DFT results

gaseous SeS2 (name: selenium disulfide) was studied in ωB97M-V//ωB97X-D3(BJ) (remark: spin-contaminated), where its energy of the optimised, rearranged cation relative to the vertically ionised molecule equals -1.03 eV and its ΔE_relax (anion, neutral geometry → anion geometry) equals -0.11 eV.